First-principles data

Q: What does PBE0-D3(BJ)/SMD//B3LYP-D4 give for the aqueous cleavage of the Ga-O bond of Ga(OH)2(H2O)-OZn(OH)(H2O)2 (a cluster model of an oxide of In, Ga, Zn or Sn, such as IGZO or ITO) by HF2⁻ (1 M etchant, 3 more waters treated explicitly, bond from the metal to the incoming group forms first) (remark: this method missed its lab check; the metal has fewer neighbors than in many solids, so may react far more easily than its film; the metal may hold too few waters; ωB97M-V's barriers on metals are below measured ones; forms with a further bridge, which can be much lower, were left out)?
A: The Gibbs energy barrier at 25 °C (largest rise from the reactants or any minimum reached first, even off the path) is 25.1 kJ/mol and the log10 of the Eyring rate per bond in s⁻¹ (25 °C, 1 mol/L of etchant) is 8.4.

Q: What does r2SCAN-D4/SMD//B3LYP-D4 give for the aqueous-phase water attack that breaks the Si-O bond of the Si oxynitride model cluster Si(NHSiH3)(OSiH3)(OH)-OSiH3 (associative pathway in pure water, 3 extra explicit H2O) (remark: this method missed its lab check)?
A: The Gibbs energy barrier at 25 °C (largest rise from the reactants or any minimum reached first) is 69.0 kJ/mol and the log10 of the Eyring rate per bond in s⁻¹ (25 °C, in pure water) is 0.7.

Q: What does LC-ωPBE-D3(BJ)/SMD//B3LYP-D4 give for the H2PO4⁻-induced splitting of the Si–N bond of the water-solvated silicon nitride cluster SiF3-NHSiH3 (extra explicit waters: 3, etchant: 1 M, mechanism: associative, path: alternative to the lowest found) (remark: this method missed its lab check; ωB97M-V's Si-N barriers are far below those from measured etch rates)?
A: The Gibbs energy barrier at 25 °C (largest rise from the reactants or any minimum reached first) is 41.4 kJ/mol.

Task: estimate the DLPNO-CCSD(T)/CBS//B3LYP-D4 plus ωB97M-V/SMD solvation result for the aqueous cleavage of the Si-N bond of Si(NH2)3-NHBH2 (a cluster model of SiBN) by OH⁻ (3 further explicit waters, etchant at 1 mol/L, associative path) (remark: this method missed its lab check; ωB97M-V's Si-N barriers are far below those from measured etch rates).
Answer: Gibbs energy barrier at 25 °C (largest rise from the reactants or any minimum reached first) 72.0 kJ/mol and log10 of the Eyring rate per bond in s⁻¹ (25 °C, 1 mol/L of etchant) 0.2

Task: estimate the PBE0-D3(BJ)/SMD//B3LYP-D4 result for HF2⁻ attack on a GeCl2(OH)-OGeH3 cluster representing GeO2 with Ge–O bond rupture in aqueous medium (extra explicit waters: 3, etchant: 1 M, mechanism: associative, path: alternative to the lowest found) (remark: this method missed its lab check).
Answer: Gibbs energy barrier at 25 °C (largest rise from the reactants or any minimum reached first) 40.3 kJ/mol

Task: estimate the PBE0-D3(BJ)/SMD//B3LYP-D4 result for Si(SiH3)3-F + OH⁻ (Si-F cleavage in water, cluster model of halogen-etched Si) (with 3 extra explicit water molecules and 1 M etchant, via an associative route) (remark: this method missed its lab check; rough, as its top isn't a saddle).
Answer: Gibbs energy barrier at 25 °C (largest rise from the reactants or any minimum reached first) 25.5 kJ/mol and log10 of the Eyring rate per bond in s⁻¹ (25 °C, 1 mol/L of etchant) 8.3

Q: What does ωB97M-V/C-PCM//B3LYP-D4 give for the aqueous-phase Ge–Ge cleavage reaction of Ge(OH)3-GeH3 (a cluster model for Ge) with F⁻ (with 3 extra explicit water molecules and 1 M etchant, via an associative route) (remark: this method missed its lab check; ωB97M-V's barriers for Ge and SiGe are far above those from measured etch rates)?
A: The Gibbs energy barrier at 25 °C (largest rise from the reactants or any minimum reached first) is 112.5 kJ/mol and the log10 of the Eyring rate per bond in s⁻¹ (25 °C, 1 mol/L of etchant) is -6.9.

Task: estimate the r2SCAN-D4/SMD//B3LYP-D4 result for the H2F3⁻-induced splitting of the Si–N bond of the water-solvated silicon nitride cluster SiF3-NHSiH3 (with 3 extra explicit water molecules and 1 M etchant, via an associative route) (remark: this method missed its lab check; ωB97M-V's Si-N barriers are far below those from measured etch rates).
Answer: Gibbs energy barrier at 25 °C (largest rise from the reactants or any minimum reached first) 38.2 kJ/mol and log10 of the Eyring rate per bond in s⁻¹ (25 °C, 1 mol/L of etchant) 6.1

Task: estimate the PBE0-D3(BJ)/SMD//B3LYP-D4 result for the breaking of the Si-Ge bond in a cluster model of SiGe, SiF3-GeH3, on reaction with HF in the aqueous phase (with 3 extra explicit water molecules and 1 M etchant, via an associative route) (remark: this method missed its lab check; a lower path may exist; ωB97M-V's barriers for Ge and SiGe are far above those from measured etch rates).
Answer: Gibbs energy barrier at 25 °C (largest rise from the reactants or any minimum reached first) 92.6 kJ/mol and log10 of the Eyring rate per bond in s⁻¹ (25 °C, 1 mol/L of etchant) -3.4

Task: estimate the PBE0-D3(BJ)/SMD//B3LYP-D4 result for the reaction in which the F⁻ anion splits the Si–O bond of Si(OH)3–OGa(OH)2(H2O) (a cluster model of gallium silicate) in water (with 3 extra explicit water molecules and 1 M etchant, via an associative route) (remark: this method missed its lab check; a lower path may exist; the metal has fewer neighbors than in many solids, so may react far more easily than its film; the metal may hold too few waters; forms with a further bridge, which can be much lower, were left out).
Answer: Gibbs energy barrier at 25 °C (largest rise from the reactants or any minimum reached first) 75.9 kJ/mol and log10 of the Eyring rate per bond in s⁻¹ (25 °C, 1 mol/L of etchant) -0.5

Task: estimate the r2SCAN-D4/SMD//B3LYP-D4 result for the aqueous cleavage of the Ge-Si bond of GeH(SiH3)(OH)-SiH3 (a cluster model of SiGe) by HF2⁻ (3 further explicit waters, etchant at 1 mol/L, an alternative to the lowest path found, direct path with no adduct) (remark: this method missed its lab check; ωB97M-V's barriers for Ge and SiGe are far above those from measured etch rates).
Answer: Gibbs energy barrier at 25 °C (largest rise from the reactants or any minimum reached first) 140.8 kJ/mol

Q: What does r2SCAN-D4/SMD//B3LYP-D4 give for Si–N bond cleavage in the silicon nitride cluster model Si(NHSiH3)2F-NHSiH3 by two HF molecules in aqueous solution (associative mechanism, 3 additional explicit waters, preformed etchant complex at 1 mol/L) (remark: this method missed its lab check; ωB97M-V's Si-N barriers are far below those from measured etch rates)?
A: The Gibbs energy barrier at 25 °C (largest rise from the reactants or any minimum reached first) is 41.9 kJ/mol and the log10 of the Eyring rate per bond in s⁻¹ (25 °C, 1 mol/L of preassociated etchant) is 5.4.

Task: estimate the LC-ωPBE-D3(BJ)/SMD//B3LYP-D4 result for the aqueous cleavage of the Si-N bond of Si(NHSiH3)3-NH2 (a cluster model of silicon nitride) by HCl (3 further explicit waters, etchant at 1 mol/L, its parts already together, associative path) (remark: this method missed its lab check; ωB97M-V's Si-N barriers are far below those from measured etch rates).
Answer: Gibbs energy barrier at 25 °C (largest rise from the reactants or any minimum reached first) 60.2 kJ/mol and log10 of the Eyring rate per bond in s⁻¹ (25 °C, 1 mol/L of preassociated etchant) 2.2

Q: What does r2SCAN-D4/SMD//B3LYP-D4 give for the GeH(GeH3)2-H + H2O2 reaction (Ge–H oxidation, aqueous, Ge cluster model) (single-step oxidation in 1 M etchant, 3 extra water molecules treated explicitly) (remark: this method missed its lab check; B3LYP-D4 and ωB97M-V disagree, so the saddle may be misplaced; ωB97M-V's barriers for Ge and SiGe are far above those from measured etch rates)?
A: The Gibbs energy barrier at 25 °C (largest rise from the reactants or any minimum reached first) is 85.6 kJ/mol and the log10 of the Eyring rate per bond in s⁻¹ (25 °C, 1 mol/L of etchant) is -2.2.

Task: estimate the PBE0-D3(BJ)/SMD//B3LYP-D4 result for the breaking of the silicon–silicon bond in Si(GeH3)(SiH3)(OH)-SiH3 (a molecular model of SiGe) by reaction with liquid water (associative reaction in pure water with 3 more waters included explicitly, alternative to the lowest route found) (remark: this method missed its lab check).
Answer: Gibbs energy barrier at 25 °C (largest rise from the reactants or any minimum reached first) 107.5 kJ/mol

Q: What does ωB97M-V/C-PCM//B3LYP-D4 give for the aqueous cleavage of the Si-N bond of SiF3-NH2 (a cluster model of silicon nitride) by acid hydrolysis with H3O⁺ (3 further explicit waters, etchant at 1 mol/L, an alternative to the lowest path found, associative path) (remark: this method missed its lab check; rough, as a constrained structure stands in for a saddle; a structure keeps a stray imaginary mode; probably too high, as the hydronium must stay beside the bond; ωB97M-V's Si-N barriers are far below those from measured etch rates)?
A: The Gibbs energy barrier at 25 °C (largest rise from the reactants or any minimum reached first) is 61.4 kJ/mol.